DFT results

DFT (r2SCAN) run on orthorhombic Pt3Si(010) surface finished: surface energy γ = 1.7 J/m2
DFT (r2SCAN) run on orthorhombic HgSbP(121) surface (space group I2_12_12_1) finished: surface energy γ = 0.3 J/m2
r2SCAN+rVV10 run on orthorhombic ZnSnSbP(112) surface (space group I2_12_12_1) finished: surface energy γ = 0.7 J/m2
r2SCAN+rVV10 run on monoclinic P2Cl4(11-2) surface (space group P2_1/c) finished: surface energy γ = 0.1 J/m2